Computed values

NiRhIr4 (P4/mmm) | DFT (r2SCAN) | calculated band-gap energy (incl. SOC): 0.00 eV
La4Ir2F (Fd-3m, no. 227) | DFT (r2SCAN) | calculated band-gap energy (incl. SOC): 0.00 eV
Rb2CdGaSb2 (Ibam) | hybrid DFT (HSE06) | calculated band-gap energy (incl. SOC): 0.00 eV
Ru2ZrSn (P4/mmm, no. 123) | hybrid DFT (HSE06) | calculated band-gap energy (incl. SOC): 0.00 eV